{"formula": "BaSnTe2", "sg": "R-3m, No. 166", "xc": "DFT-PBEsol", "elastic constant C13 [GPa]": 32.06, "elastic constant C33 [GPa]": 58.51, "elastic constant C44 [GPa]": 34.61, "Poisson's ratio (Hill average)": 0.276, "longitudinal speed of sound in a polycrystal [km/s]": 3.341, "transverse speed of sound in a polycrystal [km/s]": 1.859}
{"formula": "Ir2ZnGa", "sg": "P4/mmm, No. 123", "case": "in the Ir2ZnAl lattice", "xc": "DFT-r2SCAN", "resistivity times mean free path, ρλ (in the basal plane) [10⁻¹⁶ Ω m²]": 10.88, "resistivity times mean free path, ρλ (along c) [10⁻¹⁶ Ω m²]": 11.75}